DFT results

With DFT (r2SCAN), we obtain for Nb2Co3Ga2 in #160 (remark: metallic, and in good metals electrons carry most of the heat) a B/G ratio of 1.96, a compressional wave velocity of 6.07 km s⁻¹, a transverse acoustic velocity of 3.35 km s⁻¹, a mean acoustic wave velocity of 3.73 km s⁻¹, a Θ_D of 461 K and a minimum phonon thermal conductivity of 1.2 W m⁻¹ K⁻¹. Calculations on C10H10ClNO4 in #11 with r²SCAN+rVV10 yield a B/G ratio of 2.40, a compressional wave velocity of 3.87 km s⁻¹, a transverse acoustic velocity of 2.00 km s⁻¹, a mean acoustic wave velocity of 2.24 km s⁻¹, a Θ_D of 315 K and a minimum phonon thermal conductivity of 0.98 W m⁻¹ K⁻¹.